compound & space group & theory & D$_{calc}$ [g/cc] & energy above the convex hull of competing phases [meV per atom] & cohesion energy [eV per atom] \\
\hline
rhombohedral TiAl$_{2}$MgO$_{6}$ & R-3, no. 148 & r2SCAN meta-GGA & 3.95 & 37 & 6.30 \\